Simulation summary

tetragonal La$_2$RhPd$_3$Ge$_4$ (lanthanum rhodium palladium germanide) in P$\bar{4}$m2, No. 115 / DFT (r2SCAN) / electrons per atom (filled shells, Pd 4d): 9.2 / band centre from the Fermi level (filled shells, Pd 4d): -3.79 eV / electrons per atom (filled shells, Ge 4s): 1.4 / band centre from the Fermi level (filled shells, Ge 4s): -8.89 eV / electrons per atom (filled shells, Ge 4p): 2.7 / band centre from the Fermi level (filled shells, Ge 4p): -3.24 eV
monoclinic Cl$_6$GePb$_2$ in P2$_1$/c, No. 14 / r2SCAN+rVV10 / electrons per atom (filled shells, Pb 6s): 2.0 / band centre from the valence band top (filled shells, Pb 6s): -6.79 eV / electrons per atom (filled shells, Pb 6p): 1.2 / electrons per atom (filled shells, Ge 4s): 2.0 / band centre from the valence band top (filled shells, Ge 4s): -5.56 eV / electrons per atom (filled shells, Ge 4p): 1.5
Li(NH3)B3H8 in Cc / r2SCAN+rVV10 / electrons per atom (filled shells, B 2p): 2.6 / band centre from the valence band top (filled shells, B 2p): -1.92 eV / electrons per atom (filled shells, N 2p): 4.4 / band centre from the valence band top (filled shells, N 2p): -3.39 eV / electrons per atom (filled shells, H 1s): 0.8 / band centre from the valence band top (filled shells, H 1s): -3.06 eV
rhombohedral CSe$_3$Ta$_3$ in R$\bar{3}$, No. 148 / r2SCAN+rVV10 / electrons per atom (filled shells, Ta 5d): 3.9 / electrons per atom (filled shells, C 2p): 3.3 / band centre from the Fermi level (filled shells, C 2p): -5.32 eV / electrons per atom (filled shells, Se 4p): 4.3 / band centre from the Fermi level (filled shells, Se 4p): -3.90 eV
monoclinic CsCu$_2$TcI$_8$ (cesium copper technetium iodide) in C2/m, No. 12 / r2SCAN+U+rVV10 / electrons per atom (filled shells, Cs 5p): 6.0 / band centre from the valence band top (filled shells, Cs 5p): -8.27 eV / electrons per atom (filled shells, Cu 3d): 9.8 / band centre from the valence band top (filled shells, Cu 3d): -2.49 eV / electrons per atom (filled shells, Tc 4d): 5.6 / band centre from the valence band top (filled shells, Tc 4d): -3.07 eV
cubic Ni$_5$CoSe$_8$ (nickel cobalt selenide) in F$\bar{4}$3m, No. 216 / DFT (r2SCAN) / electrons per atom (filled shells, Ni 3d): 8.6 / band centre from the Fermi level (filled shells, Ni 3d): -2.56 eV / electrons per atom (filled shells, Co 3d): 7.6 / band centre from the Fermi level (filled shells, Co 3d): -2.46 eV / electrons per atom (filled shells, Se 4p): 4.5 / band centre from the Fermi level (filled shells, Se 4p): -3.91 eV
triclinic C$_{24}$H$_{38}$N$_4$NiO$_4$P$_2$S$_4$ in P$\bar{1}$, No. 2 / r2SCAN+rVV10 / electrons per atom (filled shells, N 2p): 3.2 / band centre from the valence band top (filled shells, N 2p): -5.06 eV / electrons per atom (filled shells, H 1s): 0.7 / band centre from the valence band top (filled shells, H 1s): -5.79 eV / electrons per atom (filled shells, Ni 3d): 8.4 / band centre from the valence band top (filled shells, Ni 3d): -2.01 eV
ThMgIr2H6 in R-3m / DFT (r2SCAN) / electrons per atom (filled shells, Th 6d): 2.5 / band centre from the valence band top (filled shells, Th 6d): -4.37 eV / electrons per atom (filled shells, Th 5f): 0.7 / band centre from the valence band top (filled shells, Th 5f): -2.62 eV / electrons per atom (filled shells, Ir 5d): 8.1 / band centre from the valence band top (filled shells, Ir 5d): -3.13 eV